When a surface Zn atom (bonded to 3 O; 1.3 Å below the adsorbate-free surface's top heavy atom) beside reacted AlEt3 (split into C4H10Al (on O) and C2H5 (on Zn)) on (0001) face of wurtzite-structure ZnO after hydroxylation, carrying 5.6 OH bridges per nm² (0.92 nm⁻² coverage) is calculated with r2SCAN ΔSCF on r2SCAN+rVV10 geometries (remark: its lab check passed, but had no case like this; the slab has an unscreened polarization field; other products may be lower), the Zn 2p3/2 core-level shift from the substrate line (final-state part only) is -0.01 eV.